Simulation summary

β-Si₃N₄(0001) surface with OH and NH densities of 6.0 and 6.0 nm⁻², respectively, reaction Ru(chd)(CO)3 → Ru(chd)(CO)2* + CO (Ru(chd)(CO)3 = tricarbonyl(1,3-cyclohexadiene)ruthenium), in-plane cell area 1.50 nm², pressure of the gas 10 Pa
functional: transition-state theory on HSE06-D3(BJ)//r²SCAN+rVV10
remark: r2SCAN+rVV10 missed its lab check on sticking probabilities; the slab has a lower form
Arrhenius activation energy Ea with the adsorbed state as initial state, T = 250 °C: 1.55 eV
log10 of the rate constant from the adsorbed state in s⁻¹ at 250 °C: -1.7
lg(k_rev/s⁻¹), T = 250 °C: 10.0
lg of the reactive collision probability at the surface at 250 °C: -14.2

H/Si(100)-(2×1) at one H per dimer atom, reaction Si-H* + AcOH → Si-OAc* + H2 (AcOH = acetic acid), in-plane cell area 1.18 nm², pressure of the gas 10 Pa
functional: transition-state theory on optB88-vdW//r²SCAN+rVV10
remark: r2SCAN+rVV10 missed its lab check on sticking probabilities
Arrhenius activation energy Ea with the adsorbed state as initial state, T = 250 °C: 0.99 eV
log10 of the rate constant from the adsorbed state in s⁻¹ at 250 °C: 2.3
lg(k_rev/s⁻¹), T = 250 °C: -5.5
lg of the reactive collision probability at the surface at 250 °C: -10.6

a-HfO₂ with an OH site density of 6.7 sites/nm², reaction O-H* + Hf(MeCp)2Me(OMe) → O-Hf(MeCp)2(OMe)* + CH4 (Hf(MeCp)2Me(OMe) = methoxo(methyl)bis(methylcyclopentadienyl)hafnium), in-plane cell area 1.19 nm², pressure of the gas 10 Pa
functional: transition-state theory on ωB97M-V//r²SCAN+rVV10
remark: r2SCAN+rVV10 missed its lab check on sticking probabilities; a lower path may exist; one patch of a glass that a learned potential made; with estimated vibrations
Arrhenius activation energy Ea with the adsorbed state as initial state, T = 250 °C: 1.08 eV
log10 of the rate constant from the adsorbed state in s⁻¹ at 250 °C: 0.2
lg(k_rev/s⁻¹), T = 250 °C: -9.2
lg of the reactive collision probability at the surface at 250 °C: -4.0

pristine Ru(0001), reaction CoCp(CO)2 → Co(C5H5)(CO)* + CO* (CoCp(CO)2 = dicarbonyl(cyclopentadienyl)cobalt) at a full inhibitor layer of aniline (bound by aniline → C6H6N* + ½ H2; 1.9 per nm²), in-plane cell area 1.57 nm², pressure of the gas 10 Pa
functional: transition-state theory on r²SCAN+rVV10
remark: not checked against measurements; with estimated vibrations
Arrhenius activation energy Ea with the adsorbed state as initial state, T = 250 °C: 0.54 eV
base-10 logarithm of the Arrhenius A factor for reaction from the adsorbed precursor state in s⁻¹ at 250 °C: 13.1
log10 of the rate constant from the adsorbed state in s⁻¹ at 250 °C: 7.9
lg(k_rev/s⁻¹), T = 250 °C: 3.9
lg(rf / s⁻¹) per site, reverse reaction excluded, T = 250 °C: 4.2